Simulation summary

HSE06 run on monoclinic hafnium oxide, Ta_Hf-Y_Hf complex, charge -1, spin 1/2, about C1 symmetry, nucleus: O with 1 Ta at 2.03 Å and 2 Hf at 2.07 to 2.12 Å, 2.03 Å from the atom with the most spin finished: ¹⁷O A-tensor eigenvalue of smallest magnitude = -2.61 MHz, ¹⁷O A-tensor eigenvalue of intermediate magnitude = 6.39 MHz, ¹⁷O A-tensor eigenvalue of largest magnitude = 8.40 MHz, core contribution to the ¹⁷O Fermi contact term = 0.74 MHz
HSE06 run on corundum (alumina), Ca_Al-Cl_O complex, charge +1, spin 1/2, about C1 symmetry, nucleus: O with 3 Al at 1.85 to 1.94 Å, 1 Ca at 2.09 Å and 1 O at 2.09 Å, 2.09 Å from the atom with the most spin finished: ¹⁷O A-tensor eigenvalue of smallest magnitude = -13.6 MHz, ¹⁷O A-tensor eigenvalue of intermediate magnitude = -14.2 MHz, ¹⁷O A-tensor eigenvalue of largest magnitude = -217 MHz, core contribution to the ¹⁷O Fermi contact term = 56.1 MHz
HSE06 run on hafnon (hafnium silicate), B_Si-Si_Hf complex, charge -2, spin 1/2, about Cs symmetry, nucleus: O with 1 Si at 1.63 Å and 2 Hf at 2.08 to 2.34 Å, 4.71 Å from the atom with the most spin finished: ¹⁷O A-tensor eigenvalue of smallest magnitude = -7.23 MHz, ¹⁷O A-tensor eigenvalue of intermediate magnitude = -7.33 MHz, ¹⁷O A-tensor eigenvalue of largest magnitude = -10.4 MHz, core contribution to the ¹⁷O Fermi contact term = 0.62 MHz
HSE06 run on HfZrO4 (Pc), Y on Zr's site next to a vacancy of O, polar orthorhombic phase, Hf and Zr in alternate (001) planes, charge +2, spin 1/2, on the O site with 1 Hf and 2 Zr at a mean 2.11 Å, about C1 symmetry, nucleus: O with 2 Hf at 2.03 to 2.19 Å and 1 Zr at 2.15 Å, 4.97 Å from the atom with the most spin finished: ¹⁷O A-tensor eigenvalue of smallest magnitude = 0.15 MHz, ¹⁷O A-tensor eigenvalue of intermediate magnitude = 0.22 MHz, ¹⁷O A-tensor eigenvalue of largest magnitude = -10.9 MHz, core contribution to the ¹⁷O Fermi contact term = 3.04 MHz